First-principles data

Formula & Symmetry & Method & Remark & Energy relative to the composition-weighted average of Sc4InN5 and Ga4InN5 in their Immm forms [meV atom⁻¹] \\
\hline
orthorhombic Sc3GaInN5 & Imm2, no. 44 & SevenNet-0 (machine-learned potential) & doubtful: the cell and its end members may not have kept one structure & -1.273 \\